Calculated properties

When Ge on the C site in HfZrCS [No. 187] (1 in every 8 substituted) is calculated with r²SCAN+SOC, the electronic DOS in a window of about ±0.4 eV centered on the Fermi energy is 0.229 states/eV per atom. We ran r²SCAN+SOC on Sc3SbSe2 [No. 15] and found that its electronic DOS in a window of about ±0.4 eV centered on the Fermi energy is 0.555 states/eV per atom.